Computed values

## Sc$_3$PbC (#123), nitrogen replacing carbon (N$_{\mathrm{C}}$), under -1.5% of biaxial strain in the (001) plane (on the ordered crystal's own axes), 25% N
GGA-PBE results
lattice constant a: 4.492 Å
lattice constant c: 4.560 Å
average of the 6 shortest interatomic distances from the doping site: 2.249 Å
volume change per atom: -0.509 %

## hexagonal GeSb2Te4 (R-3m)
HSE results
calculated min. direct gap: 0.503 eV

## PdTaNbSe$_6$ (#8), 2D form, 2 layers
rev-vdW-DF2 results
density of states within about 0.2 eV of the Fermi energy: 0.163 states/eV per atom

## Y2Ga2AlInN6 (P1)
r2SCAN+D3(BJ)-ATM results
orientationally averaged effective hole mass (harmonic average): 1.440 m0

## wolframite indium orthoniobate(001) slab, 7.7 Å film
r²SCAN results
mean distance to the closest neighbouring atom: 1.930 Å
film thickness measured between the outermost atomic centers: 6.844 Å
separation of the closest pair of atoms: 1.807 Å

## ZrFePdSi$_2$ (#119), sodium replacing zirconium (Na$_{\mathrm{Zr}}$), 1 in 5
PET-OMAD-S (machine-learned potential) results
substitution energy E$_{sub}$: 2.6 eV

## ordered GaP$_{0.6}$As$_{0.4}$ (#160)
MACE-MPA-0 (machine-learned potential) results
min. optical phonon freq. at Γ (imag. as negative): 49.34 1/cm

## ordered NiGe$_{0.5}$Si$_{0.5}$(110) slab (#25), 9.1 Å film
LDA results
work function: 4.8 eV